Computed values

formula  system  method  remark  result
Mn_i in amorphous HfO₂  q = +3, midgap Fermi level, mean over the most stable site in each supercell  DD-PBE0 on r²SCAN geometries  not checked against measurements; a learned potential made the glass; the glass settled further in some cells  E_sol vs. isolated Mn atom -3.10 eV
gas-phase reaction Cu(P(CH3)3)Cp → Cu(P(CH3)3) + Cp  -  a collision-limit estimate on ωB97M(2)//PBE0-D3(BJ) with Lindemann falloff  not checked against measurements  log10 of the upper-bound first-order rate constant (s⁻¹) at 300 °C under 100 Pa of N₂ -16.5
Fe-substituted AlN in the zinc blende structure, with a Fe cation site fraction of 4.17%  zero pressure, one Al₄₆Fe₂N₄₈ SQS  PBEsol  not checked against measurements  total energy relative to the wurtzite structure 39.7 meV per formula unit
silicon (Si)  Fe–B defect pair (Feᵢ–B(Si)), charge +1, Cs but nearly C3v symmetry, local vibrational mode: the highest of 2  HSE06 at r²SCAN's lattice  -  vibrational wavenumber in the harmonic approximation using a cell with 64 sites and a single k point 646 cm^-1